Calculated properties

Na2TeF6 in P312 by DFT (LDA) -> enthalpy of formation -2.6 eV per atom
Ca4Mg(0 0 1) slab in P-421c, 11.5 Å thick film by WC -> calculated band gap 0.0 eV
MoCu4(1 1 0) slab in I4/mmm, 7.2 Å thick film by SG4 -> vacuum work function 4.3 eV
Ge2Si5 in C2/m, Al at the Si position (Al_Si) (site 3 of 5), substitution level 1/30 by DFT-r2SCAN -> a 17.01 Å, lattice parameter b 3.897 Å, lattice parameter c 9.549 Å, average distance from the dopant site to its 4 nearest neighbors 2.432 Å, ΔV_atom/V_atom 0.611 %
Ti6RuFe, (100) slab, ~11 Å slab cut parallel to {110} of the tetragonal parent structure, with Mn occupying the outermost Fe sites by HISS -> calculated band gap 0.0 eV
CuIn5 in I4/mcm by PET-OMat-S (machine-learned potential) -> lowest zone-centre optic mode frequency (negative when imaginary) 35.21 cm^-1
NbNiCuAl(1 1 0) slab in F-43m, 6.3 Å thick film by HSE12 -> density of states within about 0.2 eV of the Fermi energy 0.336 states/eV per atom
V2Se3 in P21/m, P at the Se position (P_Se) (3-fold site), substitution level 1/18 by r2SCAN+SOC -> density of states within about 0.4 eV of the Fermi energy 0.689 states/eV per atom
Cu2PdGeSe4 in I-42m, Sb at the Se position (Sb_Se), substitution level 1/16 by DFT-HSE06 -> substitutional energy 0.5 eV
VNi4Ga in P-1 by optB88-vdW -> calculated band gap 0.0 eV
CoPdNi4 in C2/m by DFT-r2SCAN -> density of states within about 0.4 eV of the Fermi energy 1.048 states/eV per atom, electron spin polarization in an energy window around E_F -72.83 %, maximum site-projected spin moment 1.984 μB
ZrCu5Al7 in C2, neutral Cu vacancy defect (Vac_Cu) (next to 7 Al and 3 Cu), 26 atoms/cell by DFT (LDA) -> density of states within about 0.4 eV of the Fermi energy 0.267 states/eV per atom
CoMgIn3 in Pm-3m by DFT-HSE06 -> density of states within about 0.4 eV of the Fermi energy 0.387 states/eV per atom, second-order elastic constant C11 138.9 GPa, second-order elastic constant C12 15.68 GPa, second-order elastic constant C44 -4.10 GPa, maximum phonon frequency at Γ (simulation cell) 287.8 cm^-1
ordered Ba0.5Sr0.5TaNO2 in Cm by MACE-MPA-0 (machine-learned potential) -> enthalpy of formation -2.5 eV per atom
NbVMo3(1 1 0) slab in Cmcm, 8.5 Å thick film by DFT-r2SCAN -> vacuum work function 4.2 eV
CoVO4 in C2/m by DFT-PBEsol -> cell volume per atom 10 Å3/atom